Calculations on the aqueous cleavage of the Si-Br bond of Si(SiH3)3-Br (a cluster model of silicon after a halogen's etch) by water (1 further explicit water, in pure water, associative path) with r2SCAN-D4/SMD//B3LYP-D4 (remark: this method missed its lab check; no saddle was found, so a constrained structure stands in for it) yield a Gibbs energy of the second transition state relative to the separated reactants (Si-Br breaks and H transfer, 25 °C) of 64.3 kJ/mol.

With PBE0-D3(BJ)/SMD//B3LYP-D4, we obtain for the cleavage of the Ge–O bond of the germanium silicate cluster model GeF₃-OSi(OH)₃ by OH⁻ in water (plus 3 explicit H2O, etchant conc. 1 M, proceeding associatively) (remark: this method missed its lab check; in ωB97M-V/SMD it lies below a neighboring minimum, so is no barrier from that side) a Gibbs energy of the second transition state relative to the separated reactants (2 H transfers, 25 °C) of -69.3 kJ/mol, a Gibbs energy of the fourth transition state relative to the separated reactants (2 H transfers, 25 °C) of -91.6 kJ/mol and a Gibbs energy of the fifth transition state relative to the separated reactants (H transfer, 25 °C) of -95.0 kJ/mol.

With PBE0-D3(BJ)/SMD//B3LYP-D4, we obtain for the aqueous cleavage of the Si-O bond of Si(CH3)2F-OSiH3 (a cluster model of a low-k organosilicate) by water (3 further explicit waters, in pure water, associative path) (remark: this method missed its lab check; in ωB97M-V/SMD it lies below a neighboring minimum, so is no barrier from that side) a Gibbs energy of the second transition state relative to the separated reactants (H transfer, 25 °C) of 89.7 kJ/mol and a Gibbs energy of the third transition state relative to the separated reactants (Si-O breaks and H transfer, 25 °C) of 87.5 kJ/mol.

Calculations on OH⁻-induced splitting of GeH₂F-SiH₃ (SiGe model cluster) at its Ge–Si bond under aqueous conditions (plus 3 explicit H2O, etchant conc. 1 M, proceeding associatively) with ωB97M-V/SMD//B3LYP-D4 (remark: this method missed its lab check; no saddle was found, so a constrained structure stands in for it) yield a Gibbs energy of the second transition state relative to the separated reactants (Ge-Si breaks, 25 °C) of 83.1 kJ/mol and a Gibbs energy of the third transition state relative to the separated reactants (Ge-O forms, 25 °C) of 79.3 kJ/mol.

Calculations on the cleavage of the Si–O bond by aqueous F⁻ in the Si(OSiH₃)₂F-OSiH₃ cluster model of SiO₂ (plus 3 explicit H2O, etchant conc. 1 M, proceeding associatively) with LC-ωPBE-D3(BJ)/SMD//B3LYP-D4 (remark: this method missed its lab check; no saddle was found, so a constrained structure stands in for it) yield a Gibbs energy of the second transition state relative to the separated reactants (Si-O breaks, 25 °C) of 82.9 kJ/mol.

With PBE0-D3(BJ)/SMD//B3LYP-D4, we obtain for HF/HCl-mediated aqueous cleavage of the B-O bond, borosilicate glass cluster model B(OH)F-OSi(OH)₃ (associative reaction path, 1 M etchant as a preformed complex, 3 added explicit waters) (remark: this method missed its lab check; in ωB97M-V/SMD it lies below a neighboring minimum, so is no barrier from that side) a Gibbs energy of the second transition state relative to the separated reactants (H transfer, 25 °C) of -3.2 kJ/mol.

Calculations on the aqueous reaction SiF₂NH(SiH₂NH)₃ (ring cluster model of silicon nitride) + H₃O⁺ with acid hydrolysis of the Si–N bond at SiF₂-NH (plus 3 explicit H2O, etchant conc. 1 M, proceeding associatively) with PBE0-D3(BJ)/SMD//B3LYP-D4 (remark: this method missed its lab check; in ωB97M-V/SMD it lies below a neighboring minimum, so is no barrier from that side) yield a Gibbs energy of the second transition state relative to the separated reactants (H transfer, 25 °C) of 16.6 kJ/mol.

Calculations on the Ga-As bond-breaking step in wet etching of GaAs (modeled by the GaCl₂(H₂O)-AsH₂ cluster) by liquid water (microsolvated by 3 additional waters, hydrolysis in pure water) with ωB97M-V/C-PCM//B3LYP-D4 (remark: this method missed its lab check; in ωB97M-V/SMD it lies below a neighboring minimum, so is no barrier from that side; includes the metal's uptake of water; the metal may hold too few waters) yield a Gibbs energy of the second transition state relative to the separated reactants (Ga-As breaks, 25 °C) of 27.6 kJ/mol.

With ωB97M-V/SMD//B3LYP-D4, we obtain for the Si–O scission in SiF₃–OAl(OH)₃⁻ by H₃PO₄ in aqueous solution (cluster model for Al-bearing silicate) (plus 3 explicit H2O, etchant conc. 1 M, proceeding associatively) (remark: this method missed its lab check; in ωB97M-V/SMD it lies below a neighboring minimum, so is no barrier from that side; includes the metal's uptake of water; the metal may hold too few waters; forms with a further bridge, which can be much lower, were left out) a Gibbs energy of the second transition state relative to the separated reactants (H transfer, 25 °C) of 10.4 kJ/mol.

With ωB97M-V/C-PCM//B3LYP-D4, we obtain for Ti-O bond scission in Ti(OSiH₃)₂(OH)-OSiH₃ (Ti silicate cluster model) by aqueous HF in the presence of H₃O⁺ (3 extra explicit H2O, [preassociated etchant] = 1 M, via initial coordination of the entering group to the metal) (remark: this method missed its lab check; in ωB97M-V/SMD it lies below a neighboring minimum, so is no barrier from that side; includes the metal's uptake of water; the metal may hold too few waters; forms with a further bridge, which can be much lower, were left out) a Gibbs energy of the second transition state relative to the separated reactants (H transfer, 25 °C) of -29.8 kJ/mol.

With ωB97M-V/SMD//B3LYP-D4, we obtain for the aqueous cleavage of the Sc-N bond of ScCl2(H2O)-NHSc(OH)2(H2O) (a cluster model of ScN) by H3PO4 (3 further explicit waters, etchant at 1 mol/L, a path on which the metal first binds the new group) (remark: this method missed its lab check; no saddle was found, so a constrained structure stands in for it; includes the metal's uptake of water; the metal may hold too few waters; forms with a further bridge, which can be much lower, were left out) a Gibbs energy of the second transition state relative to the separated reactants (Sc-N breaks, 25 °C) of -96.7 kJ/mol.

With r2SCAN-D4/SMD//B3LYP-D4, we obtain for OH⁻-induced splitting of Si(GeH₃)(OH)₂-GeH₃ (SiGe model cluster) at its Si–Ge bond under aqueous conditions (plus 2 explicit H2O, etchant conc. 1 M, proceeding associatively) (remark: this method missed its lab check; in ωB97M-V/SMD it lies below a neighboring minimum, so is no barrier from that side) a Gibbs energy of the second transition state relative to the separated reactants (Si-Ge breaks, 25 °C) of -10.8 kJ/mol.

Calculations on the aqueous cleavage of the Si-O bond of SiF3-OSiH3 (a cluster model of SiO2) by H3PO4 (no further explicit waters, etchant at 1 mol/L, associative path) with r2SCAN-D4/SMD//B3LYP-D4 (remark: this method missed its lab check; in ωB97M-V/SMD it lies below a neighboring minimum, so is no barrier from that side) yield a Gibbs energy of the second transition state relative to the separated reactants (H transfer, 25 °C) of 37.1 kJ/mol.

Calculations on the aqueous cleavage of the Ga-O bond of Ga(OH)2(H2O)-OGa(OH)2(H2O) (a cluster model of Ga2O3) by oxalic acid (3 further explicit waters, etchant at 1 mol/L, a path on which the metal first binds the new group) with ωB97M-V/SMD//B3LYP-D4 (remark: this method missed its lab check; no saddle was found, so a constrained structure stands in for it; includes the metal's uptake of water; the metal may hold too few waters; forms with a further bridge, which can be much lower, were left out) yield a Gibbs energy of the second transition state relative to the separated reactants (Ga-O forms, 25 °C) of -35.7 kJ/mol.

Calculations on silicon nitride Si-N scission by OH⁻ with N(CH₃)₄⁺ (aqueous, cluster model Si(NHSiH₃)(NH₂)₂-NH₂) (associative reaction path, 1 M etchant as a preformed complex, 3 added explicit waters) with r2SCAN-D4/SMD//B3LYP-D4 (remark: this method missed its lab check; in ωB97M-V/SMD it lies below a neighboring minimum, so is no barrier from that side) yield a Gibbs energy of the second transition state relative to the separated reactants (H transfer, 25 °C) of 24.2 kJ/mol and a Gibbs energy of the third transition state relative to the separated reactants (Si-N breaks, 25 °C) of 16.6 kJ/mol.

Calculations on OH⁻-induced splitting of AlCl₂(H₂O)-AsH₂ (AlAs model cluster) at its Al–As bond under aqueous conditions (with 3 extra water molecules treated explicitly, 1 mol L⁻¹ etchant, via hydrolysis) with LC-ωPBE-D3(BJ)/SMD//B3LYP-D4 (remark: this method missed its lab check; in ωB97M-V/SMD it lies below a neighboring minimum, so is no barrier from that side; includes the metal's uptake of water; the metal may hold too few waters) yield a Gibbs energy of the second transition state relative to the separated reactants (H transfer, 25 °C) of -58.9 kJ/mol.